## Sb2STe2, neutral S vacancy defect (6-fold site) in a sheet, 40-atom cell
HSE06 results
remark: doubtful: the cells may differ in a second way, such as a distortion that only some of them made, so their differences needn't come from the stated change
EA: 4.3 eV

## tetragonal ditantalum silicide (Ta2Si) [I4/mcm], Pd-for-Ta substitution, 1 in 16
PBEsol results
electronic density of states near the Fermi level (within about 0.4 eV): 0.565 states/eV per atom

## IrCo4Ni [C2]
PBEsol results
electronic density of states near the Fermi level (within about 0.4 eV): 1.371 states/eV per atom
spin polarization near EF: -25.77 %
maximum local spin moment: 1.661 μ_B

## tetragonal CuHg2GaTe4 [I-42m], Ag-for-Cu substitution, 1 in 4
rev-vdW-DF2 results
remark: doubtful: it includes the strain energy of another functional's geometry
ΔE_sub: 0.1 eV

## monoclinic ScTl2BiS4 [P2/m], neutral Tl vacancy defect (site 1 of 2), 32-atom cell, from the pure elements
HSE06 results
remark: doubtful: it includes the strain energy of another functional's geometry
defect formation enthalpy ΔHf: 1.3 eV

## Sc6TeO12 [R-3], Ti substituting for Sc, 1 in 12
PBEsol+U results
total spin magnetic moment of the cell: 0.998 μ_B
maximum local spin moment: 0.212 μ_B

## triclinic MgCd4S3Se2 [P1], neutral Cd vacancy defect (site 3 of 4), 30-atom cell
r2SCAN+D3(BJ) results
total spin magnetic moment of the cell: 1.983 μ_B
maximum local spin moment: 0.418 μ_B

## hexagonal Sc3Co2In4 [P-6], neutral antisite Sc on the In sublattice (10-fold site), 27-atom cell, from the pure elements
SevenNet-0 (machine-learned potential) results
defect formation enthalpy ΔHf: -0.5 eV

## rhombohedral Rh4Co [R-3m]
r2SCAN results
net magnetic moment μ: 0.5 μB/atom

## Mg4ZnSn3 [P4/mmm], (110) surface, 6.8 Å film
r2SCAN results
electronic density of states near the Fermi level (within about 0.2 eV): 0.401 states/eV per atom

## hexagonal Sc4SnC2Se [P-6m2], neutral antisite Se on the Sn sublattice, 32-atom cell, from the pure elements
r2SCAN+SOC results
remark: doubtful: it includes the strain energy of another functional's geometry
defect formation enthalpy ΔHf: -0.9 eV

## Cr4Ni [Fmmm], (010) surface, 7.7 Å film
HSE06 results
remark: doubtful: it includes the strain energy of another functional's geometry
surface formation energy: 3.3 J/m^2

## tetragonal Ti5Ru4Ga [P4/mmm], Sn-for-Ga substitution, 1 in 4
PBEsol results
electronic density of states near the Fermi level (within about 0.4 eV): 0.652 states/eV per atom

## rhombohedral Ba3Ti4O9 [R-3m], Na-for-Ba substitution (12-fold site), 1 in 6
GAM results
remark: doubtful: it includes the strain energy of another functional's geometry
ΔE_sub: 0.8 eV

## trigonal CsMgTlCl6 (11-20) surface [P312], 9.9 Å film
HSE06 results
EA: 4.7 eV

## Ag2Te3 [Immm], (001) surface, 14.9 Å film
HSE06 results
work function: 5.1 eV

## monoclinic InSb3Se6 (010) surface [P21/m], 6.1 Å film
N12 results
EA: 4.1 eV

## tetragonal CaPtCuGa2 (100) surface [P4/nmm], 6.4 Å film
r2SCAN results
⟨dNN⟩: 2.561 angstrom
extent of the slab's atomic coordinates along the surface normal: 4.475 angstrom
shortest nearest-neighbor distance: 2.332 angstrom

## Ag2C2N2TeS [Pmn21]
PBEsol results
V/N: 23 Å³ per atom

## hexagonal Hf2MnCo3 [P63/mmc], Nb-for-Hf substitution, 1 in 12
SOGGA results
remark: not the ground state
electronic density of states near the Fermi level (within about 0.4 eV): 1.218 states/eV per atom
spin polarization near EF: -10.76 %
total spin magnetic moment of the cell: 19.19 μ_B
maximum local spin moment: 2.108 μ_B

## orthorhombic TlCdZrF7 [Cmcm], neutral antisite Tl on the Zr sublattice, 40-atom cell
r2SCAN results
total spin magnetic moment of the cell: 1 μ_B
maximum local spin moment: 0.201 μ_B

## hexagonal La2Cu3Al (10-10) surface [P63/mmc], 9.6 Å film
PBEsol results
surface formation energy: 1.1 J/m^2

## cubic HfIrCu4 [F-43m], Au-for-Ir substitution, 1 in 4
HSE06 results
ΔE_sub: -0.3 eV

## tetragonal YNiSiN [P4/nmm]
LDA results
remark: doubtful: it includes the strain energy of another functional's geometry
ΔEf: -1.4 eV atom⁻¹